DFT results

We ran DFT-PBE on ScYN2 in P3m1 and found that its hole eff. mass (directional harmonic avg.) is 0.468 m_e, its Voigt–Reuss–Hill shear modulus is 49.13 GPa, its Young's modulus (Voigt–Reuss–Hill average) is 130.7 GPa, its C11 is 179.2 GPa and its C12 is 133.6 GPa.
When Ti6GaSb in P-6m2 is calculated with DFT (r2SCAN), the density of states N(E) averaged over approximately EF ± 0.2 eV is 0.938 states/eV per atom.
When SiSSe in P3m1 is calculated with optB88-vdW, the mean atomic volume is 20.4 Å³ per atom.
When ordered PdGe₀.₅Si₀.₅ in Pmc2₁ is calculated with rSCAN, the theoretical band gap is 0.00 eV.